DFT results

Ga2NiCo (space group P4mm) / DFT (PBEsol) / longitudinal wave speed cL in a polycrystal 5.365 km s⁻¹ / polycrystalline transverse sound velocity 2.490 km s⁻¹ / Debye temperature (elastic) 368.2 K
MgGeP2 (space group I-42d), +3% biaxial strain in the (001) plane, other dimensions held / SCAN / directionally averaged hole effective mass (harmonic mean) 0.281 m_e / strain energy Es 19.17 meV atom⁻¹ / mean in-plane stress σ∥ (positive = tensile) 4.402 GPa
Ni2AgSn2 (space group P3m1) / PET-OMat-S (machine-learned potential) / elastic stiffness c44 40.44 GPa / Poisson's ratio (Hill) 0.334 / longitudinal wave speed cL in a polycrystal 4.260 km s⁻¹ / polycrystalline transverse sound velocity 2.125 km s⁻¹ / Debye temperature (elastic) 274.0 K
Ti4HfN (space group C2/c), biaxial ε∥ = +3.6%, (010) plane / DFT (r2SCAN) / calculated energy band gap 0.00 eV
MnBr2 (space group C2/m) / EV93 / total magnetic moment per atom 0.00 μB/atom
Hg2Cd5S7 (space group I-4m2), on the lattice of Hg2Zn5S7 / hybrid DFT (HSE06) / calculated energy band gap 1.71 eV
Al4PAsSb2 (space group Cm), +3% uniaxial strain along [001], other dimensions held / DFT (PBEsol) (remark: doubtful) / directionally averaged hole effective mass (harmonic mean) 0.205 m_e
Zn2Nb (space group I4/mmm) / PBEsol+DMFT / calculated energy band gap 0.00 eV
CsCl-type PuTe / DFT (PBEsol) / cell length a 3.730 Å / density 11.89 g/cm^3 / average nearest-neighbor distance ⟨dNN⟩ 3.231 Å [experimental value: PuTe (NaCl type, Fm-3m): density 10.33 g/cm³ (from X-ray cell)]
Ni3Pt3Ti2 (space group Pmmm) / hybrid DFT (HSE06) (remark: doubtful: it includes the strain energy of another functional's geometry) / heat of formation -0.76 eV/atom
Rh6Zr7 (space group R-3m) / DFT (r2SCAN) / volume per atom 18.0 Å³ per atom
OsKCsO4 (space group I-4) / DFT (PBEsol) / Hill shear modulus 3.91 GPa / Hill Young's modulus EH 10.85 GPa / elastic stiffness c11 27.41 GPa / elastic stiffness c12 11.90 GPa / elastic stiffness c13 11.55 GPa
cubic perovskite NiRbF3 / DFT (PBEsol) / total magnetic moment per atom 0.00 μB/atom [experimental value: NiRbF3 (6H hexagonal perovskite, P63/mmc): saturation moment per atom 0.152 μB (4.2 K)]
BiSrBaSbO6 (space group F-43m) / AM05 / volume per atom 15.6 Å³ per atom
LuAlB2O6 (space group R-3) / DFT (PBEsol) / imaginary refractive index (193 nm) 0.186
GaNiPtIr (space group P4/nmm) / DFT-LDA / total magnetic moment per atom 0.17 μB/atom